Computed values

We ran r2SCAN+D4 on the v_Ga^{0} defect (site 2 of 3) in ordered Ga0.625Al0.375Sb [Amm2, no. 38] (32-atom simulation cell, with respect to the elemental phases) (remark: doubtful) and found that its formation energy is 2.61 eV.
When the Si_Ge^{0} defect in ordered Ge0.5Si0.5O2 [P-421m, no. 113] (24-atom simulation cell, with respect to the elemental phases) is calculated with DFT-LDA (remark: doubtful: it includes the strain energy of another functional's geometry), the formation energy is -3.48 eV.
When the W_Ga^{0} defect in Ga1 Si3 W2 [P4mm, no. 99] (24-atom simulation cell, with respect to the elemental phases) is calculated with vdW-DF3-opt1 (remark: doubtful: it includes the strain energy of another functional's geometry), the formation energy is 1.54 eV.
When the v_Ti^{0} defect in Ir5 Ti1 [Cmmm, no. 65] (supercell size: 36 atoms, chemical potential limit: Ir-rich) is calculated with r2SCAN meta-GGA, the formation energy is 2.24 eV.
We ran rVV10 on a neutral S vacancy (site 3 of 5) in Ti2Pt3S5Se5 [P3m1] (45-atom cell, from the pure elements) and found that its formation energy is 1.85 eV.
When the Pt_S^{0} defect (site 3 of 3) in ordered PtS0.75SeTe0.25 [Cm, no. 8] (24-atom simulation cell, with respect to the elemental phases) is calculated with optB88-vdW (remark: doubtful: it includes the strain energy of another functional's geometry), the formation energy is 1.40 eV.
We ran r2SCAN+D3(BJ) on the Ir_Mg^{0} defect (next to 1 Cu, 2 Ir, 5 La and 4 Mg) in Cu1 Ir1 La2 Mg4 [Amm2, no. 38] (24-atom simulation cell, with respect to the elemental phases) (remark: doubtful: it includes the strain energy of another functional's geometry) and found that its formation energy is 0.33 eV.
We ran DFT (PBEsol) on the v_Sn^{0} defect in Al1 Ba3 O9 Sn2 [P-3m1, no. 164] (30-atom simulation cell, with respect to the elemental phases) and found that its formation energy is 10.59 eV.